First-principles data

Ba2CaMg in P4mm; r²SCAN; ε′(633 nm): -7.1; imaginary relative permittivity (2nk) at 633 nm: 8.4
EuRh$_{3}$C in Pm-3m; r²SCAN; ε′(633 nm): 7.4; imaginary relative permittivity (2nk) at 633 nm: 26
Hf$_{2}$Mo$_{2}$C$_{3}$ in C2/m; r²SCAN; ε′(633 nm): 9.3; imaginary relative permittivity (2nk) at 633 nm: 18
Pd8Sb3 in R-3c; r²SCAN; ε′(633 nm): -5.8; imaginary relative permittivity (2nk) at 633 nm: 18
Mg4PtAu2 in R-3m; r²SCAN; ε′(633 nm): -12; imaginary relative permittivity (2nk) at 633 nm: 20
Cs4AgAu3 in Pmm2; r²SCAN; ε′(633 nm): 5.9; imaginary relative permittivity (2nk) at 633 nm: 7.1
Sc$_{4}$Rh$_{2}$PtSn in R-3m; r²SCAN; ε′(633 nm): -2.2; imaginary relative permittivity (2nk) at 633 nm: 7.1
Ni$_{7}$Ir$_{3}$Si$_{4}$ in C2/m; r²SCAN; ε′(633 nm): -1.0; imaginary relative permittivity (2nk) at 633 nm: 24